PBEsol run on CuPt-ordered Ga2AsSb (R3m), neutral Sb-on-As antisite, 28-atom cell (remark: doubtful) finished: D(E) averaged from about 0.4 eV below to about 0.4 eV above EF = 0.035 states/eV per atom
rev-vdW-DF2 run on Mo2Se3Te (P3m1), neutral Se-on-Te antisite, 24-atom cell, from the pure elements finished: E_f = -0.79 eV
r2SCAN run on TiN (I4/mmm), C substituting for N, under +0.75% of biaxial strain in the (001) plane, 1 in 16 finished: D(E) averaged from about 0.4 eV below to about 0.4 eV above EF = 0.405 states/eV per atom
LAK run on In2SeS (C2/m), isolated sheet, 1L nanosheet finished: electron affinity (EA) = 3.59 eV
PBEsol run on Li2SnN2 (P-3m1), (11-20)-oriented surface, 6.5 Å slab finished: IP = 4.40 eV
LDA run on LiSbTe2 (P-421m), Se substituting for Te, 1 in 16 (remark: doubtful: it includes the strain energy of another functional's geometry) finished: substitution energy = -0.42 eV
PBE+D3(BJ) run on clinopyroxene magnesium metagermanate (C2/c), (001)-oriented surface, 7.7 Å slab (remark: doubtful: the cells may differ in a second way, such as a distortion that only some of them made, so their differences needn't come from the stated change) finished: IP = 6.24 eV
r2SCAN run on CuInS2 (copper indium sulfide) (P63/mmc), (11-20)-oriented surface, 9.8 Å slab finished: specific surface energy = 0.42 J m-2
SevenNet-0 (machine-learned potential) run on Li2Fe2PAs (P4mm), neutral As vacancy defect (VAs), 24-atom cell, μi = μi(pure element) finished: E_f = 3.18 eV
PBE+D3(BJ) run on Bi2SeS2 (Pm), sheet, 1 layer (remark: doubtful) finished: IP = 6.31 eV
PET-MAD-S 1.6+D3(BJ) (machine-learned potential) run on Bi4Sb2Te9 (Cm) finished: lowest zone-centre optic mode frequency (negative when imaginary) = 34.44 1/cm
MACE-MPA-0 (machine-learned potential) run on Pb2ZrTiO6 (PZT 50/50) (P4/mmm) finished: bulk elastic modulus = 166 GPa; vs expt.: PbZr0.5Ti0.5O3 (alloy): bulk modulus = 76 GPa (ceramic, sample possibly porous)
PET-MAD-S 1.6 (machine-learned potential) run on Ga3Al2As5 (Imm2), (100)-oriented surface, 8.1 Å slab finished: specific surface energy = 0.74 J m-2
LDA run on Sb2Te3 (antimony(III) telluride) (R-3m), isolated sheet, 3-layer-thick film (remark: doubtful: the gap is so narrow that the bands may be inverted) finished: effective mass of electrons = 0.08 m0
PBEsol run on Pt3NiSi4 (Cmc21) finished: cell volume per atom = 14.2 Å^3/atom
r2SCAN run on GeSb2Te4 (GST124), neutral Sb vacancy defect (VSb) (site 1 of 2) in a sheet, 28-site supercell (remark: doubtful) finished: vacuum work function = 5.32 eV
PBE run on CsCNS (Pnma), (100)-oriented surface, 11.9 Å slab finished: IP = 5.33 eV
rVV10 run on YCu (Pm-3m) finished: calculated energy band gap = 0.00 eV; vs expt.: band gap = 0 eV (B2 (CsCl type), a metal, no gap)
r2SCAN run on Ga3AlO6 (R3), neutral Al vacancy defect (VAl), 40-site supercell finished: average displacement of first-nearest-neighbor atoms away from the defect site = 0.190 Å, max. displacement of host atoms = 0.311 Å
PBE run on Ga4Al4As3Sb5 (P1), Sn incorporated on the Ga sublattice (SnGa) (site 1 of 4), 1-in-8 replacement (remark: doubtful) finished: substitution energy = 0.69 eV
PBEsol run on PdCd3 (Pm-3m), neutral Cd vacancy defect (VCd), 32-site supercell finished: average displacement of first-nearest-neighbor atoms away from the defect site = -0.056 Å, max. displacement of host atoms = 0.138 Å
WC run on HfTiNbN3 (I4mm), neutral N vacancy defect (VN) (next to 4 Hf, 1 Nb and 1 Ti), 30-site supercell finished: D(E) averaged from about 0.4 eV below to about 0.4 eV above EF = 0.378 states/eV per atom
EAM (force field) run on NiFe (P-6m2), (11-20)-oriented surface, 8.6 Å slab finished: specific surface energy = 1.83 J m-2
PBEsol run on Pb3SSeTe (P3m1) finished: cell parameter a = 4.346 Å, length of lattice vector c = 10.64 Å, D_calc = 8.204 g/cm^3, average nearest-neighbor distance ⟨dNN⟩ = 3.037 Å, min. internuclear distance = 2.978 Å
r2SCAN run on Mg3Zn2CdTe6 (P31m), (10-10)-oriented surface, 13.4 Å slab finished: IP = 5.84 eV
SevenNet-0 (machine-learned potential) run on MgCuO2 (I41/amd), (001) surface, 6.8 Å film finished: specific surface energy = 0.33 J m-2
optB88-vdW run on ScGaAl2N4 (Pm), C incorporated on the N sublattice (CN) (next to 3 Al and 1 Sc), biaxially strained by +3% in the (010) plane ({11-20} in parent hexagonal indices), 1 out of 16 replaced finished: calculated max. energy gap near EF = 2.015 eV, calculated gap between the highest occupied and lowest unoccupied levels = 0.650 eV
PBE run on FeCoSi2 (P21), (100)-oriented surface, 4.4 Å slab finished: specific surface energy = 2.11 J m-2
PBEsol run on trigonal tellurium, (0001)-oriented surface, 5.9 Å slab finished: average nearest-neighbor distance ⟨dNN⟩ = 3.022 Å, z_max − z_min of the slab's atomic positions = 3.452 Å, min. internuclear distance = 3.022 Å
PBEsol+D3(BJ) run on CuGaOS (P3m1), (11-20) surface, 6.9 Å film (remark: doubtful) finished: D(E) averaged from about 0.2 eV below to about 0.2 eV above EF = 0.225 states/eV per atom
r2SCAN run on SnSi3 (P-4m2), As substituting for Sn, 1 in 8 finished: substitution energy = 0.20 eV
WC run on Cd4Se3Te (Cm) finished: calculated gap between the highest occupied and lowest unoccupied levels = 0.186 eV